DFT results

formula	symmetry	functional	average volume per atom [A^3/atom]
tetragonal Ta4Ge	#139	r2SCAN meta-GGA	17.7
monoclinic Pb3Se4	#3	r²SCAN+rVV10	28.7